K2NaGaAs2 (space group Ibam) / r²SCAN + spin-orbit coupling / undoped Seebeck coefficient (900 K) -643 μV/K